Simulation summary

When ZnGa2Te2Se2 (space group C2) is calculated with r2SCAN+rVV10, the crystallographic density Dx is 5.43 g/cm^3, the energy above the convex hull of competing phases is 20 meV per atom and the E_coh is 3.18 eV per atom.
We ran HSE06 on DyBi2O4Cl (space group P4/mmm, #123) and found that its crystallographic density Dx is 8.46 g/cm^3 and its energy above the convex hull of competing phases is -74 meV per atom.
We ran r2SCAN+rVV10 on Sr8HO7 (space group Fm-3m) and found that its crystallographic density Dx is 4.95 g/cm^3, its E_coh is 5.02 eV per atom and its electronic density of states at the Fermi level N(EF) is 0.254 per eV per atom.
We ran r2SCAN+U+rVV10 on vanadium oxytrifluoride (VOF3) (space group Cmcm, #63) and found that its crystallographic density Dx is 3.18 g/cm^3. Experimentally, VOF3 (phase not stated) has a density of 2.459 g/cm³ (293 K, pycnometry).
When NiAs-type magnesium sulfide (space group P6_3/mmc, #194) is calculated with r2SCAN+rVV10, the crystallographic density Dx is 2.67 g/cm^3, the energy above the convex hull of competing phases is 32 meV per atom and the E_coh is 4.11 eV per atom. As measured, MgS (Fm-3m) has a cohesive energy of 739 kJ/mol (heats of formation). As measured, MgS (cubic, Fm-3m) has a density of 2.68 g/cm³ (298 K).
We ran rev-vdW-DF2 on GaSb(BO3)2 (space group R-3) and found that its crystallographic density Dx is 4.90 g/cm^3 and its energy above the convex hull of competing phases is 50 meV per atom.
We ran r2SCAN on La2NiGe6 (space group Cmce, #64) and found that its crystallographic density Dx is 6.83 g/cm^3, its energy above the convex hull of competing phases is 25 meV per atom, its E_coh is 4.57 eV per atom and its electronic density of states at the Fermi level N(EF) is 0.27 per eV per atom.
When Hf2CN (space group I4_1/amd, #141) is calculated with r2SCAN, the crystallographic density Dx is 13.21 g/cm^3, the energy above the convex hull of competing phases is -13 meV per atom, the E_coh is 7.90 eV per atom and the electronic density of states at the Fermi level N(EF) is 0.20 per eV per atom.
We ran r2SCAN on Zr7B10S2 (space group P-3m1, #164) and found that its crystallographic density Dx is 6.03 g/cm^3, its energy above the convex hull of competing phases is 27 meV per atom, its E_coh is 6.87 eV per atom and its electronic density of states at the Fermi level N(EF) is 0.12 per eV per atom.
When HfMo (space group Pm-3m) is calculated with r2SCAN, the crystallographic density Dx is 12.56 g/cm^3, the energy above the convex hull of competing phases is 187 meV per atom, the E_coh is 5.93 eV per atom and the electronic density of states at the Fermi level N(EF) is 1.83 per eV per atom.
When CuMgHg2GaTe5 (space group C222_1, #20) is calculated with r2SCAN+rVV10, the crystallographic density Dx is 6.38 g/cm^3, the energy above the convex hull of competing phases is 23 meV per atom and the E_coh is 2.67 eV per atom.
We ran r2SCAN on Sr2ZrTi(BO3)4 (space group P-1, #2) and found that its crystallographic density Dx is 3.88 g/cm^3, its energy above the convex hull of competing phases is 14 meV per atom and its E_coh is 6.75 eV per atom.
When NaPb2LaSnSe5 (space group R3m) is calculated with r2SCAN, the crystallographic density Dx is 6.18 g/cm^3, the energy above the convex hull of competing phases is 27 meV per atom and the E_coh is 3.80 eV per atom.
When Tl2Au4S3 (space group Pmmn, #59) is calculated with r2SCAN, the crystallographic density Dx is 9.69 g/cm^3, the energy above the convex hull of competing phases is -49 meV per atom and the E_coh is 3.28 eV per atom.
We ran r2SCAN on Dy3Er3Pb2B2 (space group Amm2, #38) and found that its crystallographic density Dx is 9.43 g/cm^3, its energy above the convex hull of competing phases is 144 meV per atom and its electronic density of states at the Fermi level N(EF) is 0.51 per eV per atom.
When K2Ba2Mg7Ga4F24 (space group Fd-3m, #227) is calculated with r2SCAN, the crystallographic density Dx is 3.98 g/cm^3, the energy above the convex hull of competing phases is 115 meV per atom and the E_coh is 4.62 eV per atom.
We ran r2SCAN+U on Ag4Mn3O8 (space group R-3m) and found that its crystallographic density Dx is 6.68 g/cm^3 and its energy above the convex hull of competing phases is 51 meV per atom.
When bixbyite-type bismuth oxide is calculated with r2SCAN, the crystallographic density Dx is 9.02 g/cm^3, the energy above the convex hull of competing phases is 114 meV per atom and the E_coh is 3.79 eV per atom. When Bi2O3 (P21/c) is measured, the cohesive energy is 1735.6 kJ/mol (298 K, enthalpy of atomisation at 298.15 K). When Bi2O3 (α (bismite), P21/c) is measured, the density is 9.371 g/cm³ (X-ray).
When La8As2O8Se (space group C2/m, #12) is calculated with r2SCAN+rVV10, the crystallographic density Dx is 5.86 g/cm^3, the energy above the convex hull of competing phases is 68 meV per atom and the E_coh is 6.63 eV per atom.
When Sr10(AsO4)6(O2) (space group P-3, #147) is calculated with r2SCAN, the crystallographic density Dx is 4.54 g/cm^3, the energy above the convex hull of competing phases is -5 meV per atom and the E_coh is 5.09 eV per atom.
We ran r2SCAN+rVV10 on ordered Rb0.75Li0.25Br (space group R-3c, #167) and found that its crystallographic density Dx is 3.38 g/cm^3, its energy above the convex hull of competing phases is 24 meV per atom and its E_coh is 3.16 eV per atom.
When RbCoMn2O6 (space group P-31m, #162) is calculated with r2SCAN+U, the crystallographic density Dx is 4.13 g/cm^3 and the energy above the convex hull of competing phases is -36 meV per atom.
When CaPtSn (space group F-43m) is calculated with r2SCAN, the crystallographic density Dx is 8.03 g/cm^3, the energy above the convex hull of competing phases is 193 meV per atom, the E_coh is 4.48 eV per atom and the electronic density of states at the Fermi level N(EF) is 0.73 per eV per atom.
When In4Te2S (space group P21212) is calculated with r2SCAN+rVV10, the crystallographic density Dx is 5.94 g/cm^3, the energy above the convex hull of competing phases is 18 meV per atom and the E_coh is 3.10 eV per atom.